HSE06 gives Zn on the Ag site (Zn_Ag) in silver zinc gallium oxide AgZn₂GaO₄ (I-42m, No. 121) (remark: further charges may be stable) a transition level above valence band (+1/0) of 1.62 eV and a transition level below conduction band (+1/0) of 0.03 eV.
r²SCAN with HSE06 band edges gives the Si self-interstitial (Siᵢ) in Ga₂SiSe (I-42d, No. 122) a transition level above valence band (-1/-2) of 1.26 eV and a transition level below conduction band (-1/-2) of 0.49 eV.
r²SCAN with HSE06 band edges predicts that an O monovacancy (V_O) in aluminum tin oxide Al₄SnO₇ (Pmn2₁, No. 31) (4b site (0.15, 0.2, 0.66)) (remark: further charges may be stable) has a transition level above valence band (+2/0) of 2.65 eV and a transition level below conduction band (+2/0) of 2.02 eV.
r²SCAN with HSE06 band edges predicts that Ni on Ga's site in luzonite-type InGa3P4 (P-43m) has a transition level above valence band (0/-1) of 0.49 eV, a transition level below conduction band (0/-1) of 1.55 eV, a transition level above valence band (-1/-2) of 1.51 eV and a transition level below conduction band (-1/-2) of 0.53 eV.
r²SCAN+rVV10 with HSE06 band edges predicts that a substitutional Al impurity at the Zn site (Al_Zn) in intermetallic Ba₂ZnBi₂ (Ibam, No. 72) has a transition level above valence band (+1/0) of 0.53 eV and a transition level below conduction band (+1/0) of 0.02 eV.
r²SCAN with HSE06 band edges gives a substitutional Nd impurity at the Cd site (Nd_Cd) in cadmium zinc selenide CdZn₄Se₅ (R3m, No. 160) (remark: 4f levels left out) a transition level above valence band (+1/0) of 1.89 eV and a transition level below conduction band (+1/0) of 0.02 eV.
HSE06 predicts that the W-Al pair (W_Hf–Al_Hf) in HfZrO₄ (hafnium zirconate) (Pc, No. 7) (long-range-ordered alloy) has a transition level above valence band (+2/+1) of 0.76 eV, a transition level below conduction band (+2/+1) of 4.82 eV, a transition level above valence band (+1/0) of 3.35 eV, a transition level below conduction band (+1/0) of 2.24 eV, a transition level above valence band (0/-1) of 3.85 eV and a transition level below conduction band (0/-1) of 1.74 eV.
HSE06 predicts that a substitutional Mg impurity at the Ga site (Mg_Ga) in α-gallium orthophosphate (P3₁21, No. 152) (remark: further charges may be stable) has a transition level above valence band (0/-1) of 1.12 eV and a transition level below conduction band (0/-1) of 5.57 eV.
r²SCAN with HSE06 band edges predicts that a substitutional N impurity at the O site (N_O) in monoclinic zirconium oxide (on the 4e position, fractional coordinates 0.05, 0.76, 0.02) (remark: further charges may be stable) has a transition level above valence band (+3/+2) of 0.58 eV, a transition level below conduction band (+3/+2) of 4.62 eV, a transition level above valence band (+2/+1) of 1.35 eV, a transition level below conduction band (+2/+1) of 3.86 eV, a transition level above valence band (+1/-1) of 1.51 eV and a transition level below conduction band (+1/-1) of 3.69 eV.
HSE06 predicts that the vacancy-S pair (V_N–S_N) in GaN (gallium(III) nitride) (remark: S_N–v_N(+4) may not be converged; at or just beyond a band edge in HSE06) has a transition level above valence band (+4/+2) of -0.08 eV and a transition level below conduction band (+4/+2) of 3.28 eV.
HSE06 predicts that interstitial Mg in Mg5CdS6 (C2/m) (remark: further charges may be stable) has a transition level above valence band (+2/+1) of 2.34 eV and a transition level below conduction band (+2/+1) of 0.73 eV.
r²SCAN+rVV10 with HSE06 band edges predicts that a substitutional Cr impurity at the In site (Cr_In) in In₄As₃P (Pmm2, No. 25) (1b site (0, 0.5, 0.02)) has a transition level above valence band (+1/0) of 0.06 eV and a transition level below conduction band (+1/0) of 0.57 eV.
r²SCAN+rVV10 with HSE06 band edges gives the Cd self-interstitial (Cdᵢ) in magnesium cadmium telluride MgCdTe₂ (Pmc2₁, No. 26) (remark: further charges may be stable) a transition level above valence band (+2/+1) of 0.95 eV, a transition level below conduction band (+2/+1) of 1.46 eV, a transition level above valence band (+1/0) of 1.39 eV and a transition level below conduction band (+1/0) of 1.03 eV.
PBE0 gives a substitutional O impurity at the F site (O_F) in fluorite calcium difluoride (remark: the host may rearrange around O_F(+1)) a transition level above valence band (+1/0) of 2.58 eV.
r²SCAN with HSE06 band edges gives a substitutional Ge impurity at the Si site (Ge_Si) in β-trisilicon tetranitride a transition level above valence band (0/-2) of 4.67 eV and a transition level below conduction band (0/-2) of 1.10 eV.
DD-RSH-CAM predicts that a H interstitial (Hᵢ) in calcium niobium oxide Ca₄Nb₂O₉ (P2₁/c, No. 14) has a transition level above valence band (+1/0) of 5.11 eV, a transition level below conduction band (+1/0) of 1.15 eV, a transition level above valence band (0/-1) of 5.33 eV and a transition level below conduction band (0/-1) of 0.92 eV.
HSE06 gives a substitutional N impurity at the O site (N_O) in PbNaB₅O₉ (P2₁/c, No. 14) (on the 4e position, fractional coordinates 0.43, 0.63, 0.73) a transition level above valence band (+3/+2) of 0.08 eV, a transition level below conduction band (+3/+2) of 5.86 eV, a transition level above valence band (+2/+1) of 0.78 eV, a transition level below conduction band (+2/+1) of 5.16 eV, a transition level above valence band (+1/0) of 1.02 eV and a transition level below conduction band (+1/0) of 4.93 eV.
r²SCAN with HSE06 band edges predicts that a substitutional N impurity at the O site (N_O) in CaO₂ (calcium dioxide) (C2/c, No. 15) has a transition level above valence band (+1/0) of 1.32 eV, a transition level below conduction band (+1/0) of 3.99 eV, a transition level above valence band (0/-1) of 2.98 eV and a transition level below conduction band (0/-1) of 2.33 eV.
r²SCAN+rVV10 with HSE06 band edges gives a substitutional Si impurity at the Al site (Si_Al) in Al₂Ag₂TeSe₃ (C2, No. 5) (remark: further charges may be stable) a transition level above valence band (+1/-1) of 1.84 eV and a transition level below conduction band (+1/-1) of 0.35 eV.
r²SCAN with HSE06 band edges predicts that Co on Li's site in Li4Ta3NbO12 (R3) (site 3a at 0 0 0.75) (remark: further charges may be stable) has a transition level above valence band (+1/0) of 3.99 eV and a transition level below conduction band (+1/0) of 1.19 eV.
HSE06 gives La on Hg's site in MgHg2Se3 (Imm2) a transition level above valence band (+1/0) of 0.97 eV and a transition level below conduction band (+1/0) of 0.00 eV.
HSE06 gives Cl on O's site in SrO3 (Aea2) (site 8b at 0.12 0.14 0.62) (remark: further charges may be stable) a transition level above valence band (0/-1) of 1.43 eV and a transition level below conduction band (0/-1) of 3.05 eV.
HSE06 predicts that C on O's site next to Sn on Hf's site in monoclinic HfO2 (P21/c) (remark: some electrons of C_O–Sn_Hf(-4) may be the host's own) has a transition level above valence band (-2/-4) of 5.57 eV and a transition level below conduction band (-2/-4) of 0.12 eV.
HSE06 predicts that a Si interstitial (Siᵢ) in ZnInGaO₄ (IGZO) (R3m, No. 160) (remark: further charges may be stable) has a transition level above valence band (+2/+1) of 2.92 eV, a transition level below conduction band (+2/+1) of 0.11 eV, a transition level above valence band (+1/0) of 3.00 eV and a transition level below conduction band (+1/0) of 0.03 eV.